Computed values

Calculations on an O atom (bonded to 4 In at 2.08 to 2.32 Å) in amorphous In-Ga-Zn oxide (In:Ga:Zn = 5:1:6) (defect-free, quenched sample 6) with r²SCAN with semicore states (remark: such values missed their lab check; a learned potential made the glass) yield a ¹⁷O quadrupole coupling constant (C_Q) of 1.87 MHz.
Calculations on the aqueous equilibrium [Fe(C2H3N3)2(H2O)4]³⁺ ⇌ [Fe(C2H3N3)2(OH)(H2O)3]²⁺ + H⁺ (ligand, in any protonation state: 1,2,4-triazole) with PBE0-D3(BJ)/SMD//B3LYP-D4 with 12 explicit outer waters (remark: the same calculation in ωB97M-V/SMD missed its lab check; the method's mean absolute error on like measurements is 2.2 log units) yield a dissociation constant (pKa, 25 °C) of -1.4.
Calculations on the (S_{Si} + Au_{Si}) complex in diamond cubic silicon in Fd-3m (net spin 1 μB at charge 0 and 0 μB at charge -1) with DD-r²SCAN (remark: such barriers missed their lab check, and real ones can be far lower) yield a ΔE_b for electron capture, q = 0 (classical, from potential energy curves along the configuration coordinate) of 0.00 eV, a nonradiative electron capture barrier in the Marcus approximation, charge state 0 before capture of 0.00 eV and an E_b (Marcus), hole capture, q = -1 of 1.34 eV.
Calculations on the gas-phase abstraction Ta((CH3)3CN)(N(CH3)2)3 + CH3 → Ta((CH3)3CN)(CH3NCH2)(N(CH3)2)2 + CH4 with transition-state theory with Eckart tunneling on PBE0-D3(BJ)//ωB97X-D3(BJ) (remark: not checked against measurements) yield a log10 of the high-pressure-limit rate constant (cm³ molecule⁻¹ s⁻¹) at 100 °C of -15.1, a log10 of the high-pressure-limit rate constant (cm³ molecule⁻¹ s⁻¹) at 200 °C of -14.7, a log10 of the high-pressure-limit rate constant (cm³ molecule⁻¹ s⁻¹) at 300 °C of -14.4 and a log10 of the high-pressure-limit rate constant (cm³ molecule⁻¹ s⁻¹) at 400 °C of -14.1.
Calculations on a Si atom (in SiH2; bonded to 2 H, and to 3 Ta of the surface) of the adsorbed product of the step SiH2Cl* → SiH2* + Cl* (earlier: SiH2Cl2 dissociates at its bond to Cl) on bare Ta(110) (coverage 0.81 per nm²) with r²SCAN ΔSCF on r²SCAN+rVV10 geometries (remark: its lab check passed, but had no case like this; the product may have lower forms) yield a Si 2p3/2 binding energy (referenced to the Fermi level, calibrated to one measured line) of 98.81 eV.
Calculations on the intermediate in the aqueous cleavage of the Si-Si bond of Si(SiH3)F2-SiH3 (a cluster model of silicon) by F⁻ (no further explicit waters, etchant at 1 mol/L, associative path; at this point: adduct) with B3LYP-D4/C-PCM yield an interatomic distance r(Si-Si) for the bond to the departing group of 2.358 angstrom.
Calculations on the gas-phase reaction WBr3F2 + HF → WBr2F3 + HBr with CCSD(T)//ωB97X-D3(BJ) (remark: the same calculation in ωB97M-V missed its lab check on activation energies; the saddle lies below the separated products; strong spin-orbit coupling is left out; its basis overbinds saddles with such heavy atoms, so the barrier is probably too low) yield an enthalpy of activation at 298 K (doublet pathway, from separated reactants) of -14.0 kJ mol⁻¹.
Calculations on F_{i} in cubic lanthanum(III) oxide with DFT-r2SCAN (remark: the guest may have taken a host atom's site) yield a QTAIM charge of the F atom with the defect in the +1 charge state of -0.83 e.
Calculations on a Si atom (in a molecule with no bond to the surface; bonded to O and 3 C) of intact adsorbed SiMe3(OMe) on surface-hydroxylated (0001) α-Al2O3 (areal density of bridging OH = 15.3 nm⁻²) (coverage 0.73 per nm²) with r²SCAN ΔSCF on r²SCAN+rVV10 geometries (remark: its lab check passed, but had no case like this) yield a Si 2p3/2 core-level binding energy (CLBE, from the surface's pre-adsorption vacuum level, aligned to one measured peak) of 105.77 eV.
With transition-state theory on r²SCAN+rVV10, we obtain for the etch step (*O)3SiF + HF(g) + H2O(g) → (*O)2SiF2 + *OH + H2O(g) (HF breaking the Si-O back bond, with H2O as the proton's relay; biaxially strained by -2%) on hydroxylated (101) face of α-cristobalite (SiO2) bearing 4.9 Q³ silanols per nm² (1.57 nm² cell) (remark: this method missed its lab check on barriers; the products lie above the transition state) a log₁₀[k(25 °C)/s⁻¹] for reaction from the adsorbed complex of -9.7, a log₁₀[k(250 °C)/s⁻¹] for reaction from the adsorbed complex of -0.7 and a log₁₀[k(600 °C)/s⁻¹] for reaction from the adsorbed complex of 4.1.
With DFT-r2SCAN, we obtain for ruthenium metal in P63/mmc (in shear on (0001) along [2-1-10], other stresses relaxed) (remark: this method missed its lab check; in r2SCAN an instability sets in before the peak) a theoretical strength in shear τ_th (first local maximum of the Cauchy stress) of 19.7 GPa and a ratio of ideal shear strength to shear modulus of 0.099.
With PBEsol ΔSCF on r²SCAN+rVV10 geometries, we obtain for an Al atom (in C2H6Al; bonded to 2 C, and to 2 S of the surface) of the adsorbed product of the step S-H* + AlMe3 → S-AlMe2* + CH4 on Ge(100)-(2×1), with one SH and one H on each dimer, and every SH on the same side of the row (coverage 0.78 per nm²) (remark: its lab check passed, but had no case like this; its calibration, in a metal, may not carry over; the product may have lower forms) an Al 2p3/2 core-level binding energy (CLBE, from the surface's pre-adsorption vacuum level, aligned to one measured peak) of 77.69 eV.
Calculations on free-standing wz-ZnO(10-10) (bulk space group P6_3mc, thickness of 6 cation layers) (2×1 cell, bare, doped with 1 In for Zn and 1 N for O per 34 Å² cell, dopants in the middle layers) with r²SCAN+rVV10 (remark: not checked against measurements; the k-mesh can miss a band edge) yield an energy from the valence band maximum to the vacuum level (average of both surfaces) of 5.80 eV, an electron affinity averaged over both surfaces of 4.89 eV and a theoretical band gap (counting any surface states) of 0.91 eV.
Calculations on Cr_{In} in cubic indium(III) phosphide in F-43m (in its lowest form at each charge) with DD-r²SCAN yield a P_min (q = 0), lowest principal value of the elastic dipole tensor P_ij (P > 0 for expansion) of -7.1 eV, an intermediate eigenvalue of the elastic dipole tensor in charge state 0 (positive for lattice expansion) of -6.6 eV and a P_1 in the 0 charge state (elastic dipole principal values ordered P_1 ≥ P_2 ≥ P_3, positive for dilatation of the crystal) of -1.3 eV.
With ωB97M-V//ωB97X-D3(BJ), we obtain for gas-phase protolytic ligand exchange between HfF4 and CH3C(O)OH forming Hf(CH3C(O)O)F3 and HF (remark: this method missed its lab check on activation energies; the saddle lies below the separated products) an enthalpy barrier at 298 K with respect to the free reactants on the singlet potential energy surface of -30.5 kJ mol⁻¹.
With PBEsol ΔSCF on r²SCAN+rVV10 geometries, we obtain for a surface Ta atom (bonded to 5 N, and to O of the adsorbate; 0.7 Å below the adsorbate-free surface's top heavy atom; one of 2 alike) beside intact adsorbed W(CO)6 on clean c-TaN(100) with a distorted structure (coverage 0.65 per nm²) (remark: its lab check passed, but had no case like this; the thin slab distorts; the surface is metastable, as it has a lower form; a lower magnetic state wasn't used; the slab is probably too thin, so it may be 0.4 eV off; its calibration, in a metal, may not carry over) a Ta 4f7/2 binding energy (referenced to the Fermi level, calibrated to one measured line) of 23.90 eV.